Computed values

* Al3Ga2CuTiHf (Pmm2, No. 25): GGA-PBEsol ρ_calc 6.93 g/cc, energy relative to competing phases 4 meV atom⁻¹, DOS(E_F) 0.30 per eV per atom
* Ni5Hf6Sb8 (I-4, No. 82): r²SCAN cell volume per atom 19.2 Å3/atom
* La6TeO12 (R-3, No. 148), temperature: 900, bands: hse06, carriers: electrons, doping: 19: perturbation theory (r2SCAN) ε_∞ (AMSET input) 4.1
* GaLiAs4 (P41, No. 76): r2SCANh net magnetization 0.00 μB per atom